compound  case  theory  remark  result
gaseous ZrF4(CO)  name: carbonyltetrafluorozirconium  PBE0-D3(BJ)//ωB97X-D3(BJ)  not checked against measurements; DFT may falsely share the charge between the ion's pieces  AIE (cation is a loosely bound fragment complex) 11.92 eV
gaseous MnF4  name: manganese tetrafluoride  CCSD(T)//ωB97X-D3(BJ)  not checked against measurements; a large triples correction  first adiabatic ionization energy 11.94 eV; vertical electron affinity EA_v 4.04 eV; adiabatic EA 5.24 eV
gaseous Mg(NMe2)  name: (dimethylamido)magnesium  CCSD(T)//ωB97X-D3(BJ)  not checked against measurements; a ground state's spin is unsure  first adiabatic ionization energy 6.99 eV
gaseous (CH3)2NCH2C(CH3)OH  -  ωB97M-V//ωB97X-D3(BJ)  not checked against measurements  adiabatic IP (cation undergoes rearrangement) 4.86 eV
gaseous Zn(OtBu)  name: (tert-butoxo)zinc  ωB97M-V//ωB97X-D3(BJ)  not checked against measurements; the ion is at best metastable  first adiabatic ionization energy 8.01 eV
gaseous IrF2Cl  name: chlorodifluoroiridium  ωB97M-V//ωB97X-D3(BJ)  not checked against measurements; a ground state's spin is unsure  first adiabatic ionization energy 10.50 eV; adiabatic EA 3.20 eV; VDE (anion) 3.46 eV
gaseous RuF6  name: ruthenium hexafluoride  B2GP-PLYP-D3(BJ)//ωB97X-D3(BJ)  not checked against measurements; a ground state's spin is unsure; the ion may have a lower form  first adiabatic ionization energy 13.81 eV
gaseous RhO(OH)2  name: dihydroxooxorhodium  ωB97M-V//ωB97X-D3(BJ)  not checked against measurements; a ground state's spin is unsure  first adiabatic ionization energy 10.15 eV; adiabatic EA 2.21 eV; VDE (anion) 2.45 eV
gaseous Mo(CO)2  name: dicarbonylmolybdenum  CCSD(T)//ωB97X-D3(BJ)  a large triples correction; a ground state's spin is unsure  first adiabatic ionization energy 6.81 eV
gaseous S2F10  name: disulfur decafluoride  r²SCAN-D4//ωB97X-D3(BJ)  -  first adiabatic ionization energy 10.89 eV
gaseous SiF2(NEt2)  name: (diethylamido)difluorosilicon  CCSD(T)//ωB97X-D3(BJ)  not checked against measurements  first adiabatic ionization energy 6.88 eV; vertical electron affinity EA_v 0.88 eV; adiabatic EA 1.80 eV; VDE (anion) 2.70 eV
gaseous AlO2  name: aluminium dioxide  B2GP-PLYP-D3(BJ)//ωB97X-D3(BJ)  not checked against measurements; a ground state's spin is unsure  adiabatic IP (cation undergoes rearrangement) 10.25 eV
gaseous BiH2  name: bismuth dihydride  B2GP-PLYP-D3(BJ)//ωB97X-D3(BJ)  -  first adiabatic ionization energy 8.15 eV
gaseous Co(SiCl3)  name: (trichlorosilyl)cobalt  r²SCAN-D4//ωB97X-D3(BJ)  not checked against measurements; a ground state's spin is unsure  adiabatic IP (cation undergoes rearrangement) 7.85 eV; adiabatic EA 1.74 eV; VDE (anion) 1.99 eV
gaseous Ni(EtCp)  name: (ethylcyclopentadienyl)nickel  CCSD(T)//ωB97X-D3(BJ)  a ground state's spin is unsure  first adiabatic ionization energy 6.69 eV
gaseous W(CO)4(OH2)  name: aquatetracarbonyltungsten  ωB97M-V//ωB97X-D3(BJ)  not checked against measurements; far from the other functionals  first adiabatic ionization energy 7.13 eV